DFT results

Cs2O6IBr (Cm) | r2SCAN+D4 | mean electron effective mass: 0.65 m_e
InAlMgO4 (R3m) | DFT (PBEsol) | mean electron effective mass: 0.30 m_e
InAl6PAs6 (Imm2) | WC | mean electron effective mass: 0.37 m_e
HfSi2N4 (R3m) | DFT (PBEsol) | mean electron effective mass: 0.45 m_e
rock-salt barium selenide, ε_[111] = +3.6%, uniaxial | DFT (r2SCAN) | mean electron effective mass: 0.42 m_e
ordered Hf0.5Zr0.5S2 (P4/nbm) | MS2 | mean electron effective mass: 0.55 m_e
cubic cesium lead tribromide, +1.5% biaxial strain parallel to (001), zero out-of-plane strain | LAK | mean electron effective mass: 0.26 m_e
Rb2AgTaS4 (Fddd), on the lattice of Cs2AgTaS4 | DFT (PBE) (remark: doubtful) | mean electron effective mass: 0.94 m_e
ordered Ga0.625Al0.375N (P3m1), ε_[1-100] = +0.5%, uniaxial | DFT (PBEsol) | mean electron effective mass: 0.23 m_e
LaBiAl2O6 (I-42m) | DFT (PBE) | mean electron effective mass: 0.31 m_e
ordered Si0.5Ge2.5N4 (Pm), (001) in-plane biaxial strain of -1.5% | DFT (r2SCAN) | mean electron effective mass: 0.30 m_e
MgZnCo4O8 (F-43m) | PBEsol+U | mean electron effective mass: 0.86 m_e
Sc3BN4 (Cmc2_1) | DFT (LDA) | mean electron effective mass: 0.70 m_e
ScInYGaN4 (P2/m), ε_[100] = +0.8%, uniaxial | GLLB-SC | mean electron effective mass: 0.12 m_e
kalsilite (KAlSiO4) (P63) | WC | mean electron effective mass: 0.49 m_e
arsenic(III) iodide (R-3), external pressure of 4 GPa | rev-vdW-DF2 | mean electron effective mass: 0.31 m_e